Calculated properties

We ran optB86b-vdW on Fe5Mn (P-3m1) and found that its mean density of states in a window of roughly ±0.4 eV centred on E_F is 1.145 states/eV per atom, its spin polarization near the Fermi level is 42.98 % and its highest spin moment of any atom is 2.113 μ_B. We ran DFT (PBE) on the (110) surface of AlFe2W (Fm-3m) (8.3 Å thick) (remark: not the ground state) and found that its workfunction is 4.86 eV. When the (010) surface of Ta2O5 (Pmmn) (19.7 Å film) is calculated with r2SCAN meta-GGA, the valence band maximum below the vacuum level is 5.88 eV. When the (100) surface of TiNbO4 (Cmmm) (9.9 Å film) is calculated with r2SCAN meta-GGA, the workfunction is 4.69 eV. We ran revPBE on B2NAs (P-4m2) and found that its theoretical ε(lowest unoccupied) − ε(highest occupied) is 0.016 eV. We ran DFT (PBE) on Al4InSb5 (Cm) and found that its theoretical largest spacing between adjacent energy levels near the Fermi level is 0.633 eV and its theoretical ε(lowest unoccupied) − ε(highest occupied) is 0.633 eV. We ran DFT (PBE) on N2NbTa (P-6m2) and found that its volume is 10.7 A^3/atom. When the (001) surface of K2SnTe3 (Cmce) (4.4 Å thick) is calculated with DFT (PBE), the valence band maximum below the vacuum level is 5.39 eV. We ran r2SCAN meta-GGA on a (100) film of CaPd2As2 (about 9 Å thick (on the ordered crystal's own axes), with Sb for the outermost As) and found that its mean density of states in a window of roughly ±0.2 eV centred on E_F is 0.478 states/eV per atom. We ran r2SCAN+SOC on the (11-20) surface of RuW (R-3m) (4.1 Å thick) and found that its workfunction is 4.06 eV. When the (010) surface of O4TiV (Cmmm) (6.6 Å thick) is calculated with DFT (PBE), the valence band maximum below the vacuum level is 5.28 eV. When the (100) surface of polar orthorhombic O2Zr (5.3 Å thick) is calculated with DFT-LDA, the theoretical electronic band gap is 3.66 eV. Measurements on bulk O2Zr (phase not stated) find a band gap of 5.8 eV (indirect). When the (11-20) surface of HgMgTe3Zn (P3m1) (6.7 Å thick) is calculated with PET-MAD-S 1.6 (machine-learned potential), the surface energy is 0.31 J/m^2. We ran DFT (PBEsol) on MgSn2O5 (Cmcm) and found that its formation energy is -1.98 eV per atom. When the (10-11) surface of AgAl (R-3m) (5.1 Å thick) is calculated with PW91, the workfunction is 4.10 eV. We ran PBEsol+D3(BJ) on the (100) surface of Cd2ZnS2Se (Imm2) (8.1 Å film) and found that its valence band maximum below the vacuum level is 5.93 eV.